First-principles data

Crystal, Space group, System, Method, Result, experiment
Cd₂ZnSe₃, Imm2, H interstitial defect, the study of a defect in DD-RSH-CAM (with r2SCAN+rVV10's lattice and size correction), "defect's acceptor level by DD-RSH-CAM, above the valence-band top 1.98 eV; defect's deepest level by DD-RSH-CAM, from the nearer band edge 0.26 eV; interstitial hydrogen's donor level below the conduction-band bottom, by DD-RSH-CAM 0.26 eV; formation energy of interstitial H⁺ at the valence-band top, from H2 gas, by DD-RSH-CAM 0.37 eV", -
Co₂TaTe₂, Pnma, -, r2SCAN+rVV10, bulk modulus 51 GPa, -
V₆CrSi(211) surface, Pm3̄, -, DFT (r2SCAN), surface energy 2.69 J/m², -
GdH2, Fm-3m, -, DFT (r2SCAN), formation energy -0.74 eV per atom, formation enthalpy -196 kJ/mol
1T'-TaTe2, C2/m, -, r2SCAN+rVV10, formation energy -0.42 eV per atom, -
CaFe2O4-type BaHo₂O₄, -, -, DFT (r2SCAN), binding energy of a hydrogen-like donor 45.1 meV; orbital radius of a hydrogen-like donor 8.8 Å; static permittivity that screens a point charge 17.8, -
LaGdO₂(100) surface, I4₁/amd, -, DFT (r2SCAN), work function 2.87 eV, -
Mg₃NbRh₄, Pmmm, He interstitial defect, DFT (r2SCAN), change of the cell's net moment with one He atom added 0.00 μB, -
K₄MgF₆(112̄0) surface, R3̄c, -, r2SCAN+rVV10, surface energy 0.41 J/m², -
Sn₃GeO₅, P2₁, Mg interstitial defect, "r2SCAN, against HSE06's band edges", "defect's donor level, below the conduction-band bottom 1.09 eV; defect's deepest level, from the nearer band edge 1.09 eV", -
TiW₂Re(110) surface, Immm, -, DFT-PBEsol, surface energy 3.57 J/m², -
InSiS3, R-3, -, HSE06 with spin-orbit coupling, excess of the least direct gap over the band gap by HSE06 with spin-orbit coupling 0.66 eV; narrowing of HSE06's band gap by spin-orbit coupling 0.00 eV, -
K₄Bi₂O₅, P1̄, -, DFT (r2SCAN), shear modulus 17 GPa; Young's modulus 43 GPa, -
Ga3W(NO2)4(NO3)16, P1, -, r2SCAN+rVV10, formation energy -0.45 eV per atom, -
YIrSi, P213, -, DFT (r2SCAN), root-mean-square Fermi velocity 5.06 10⁵ m/s; plasma frequency along a 2.81 eV; plasma frequency along b 2.81 eV; plasma frequency along c 2.81 eV, -
Cd₄SiS₆, Cc, -, r2SCAN+rVV10, bulk modulus 45 GPa, -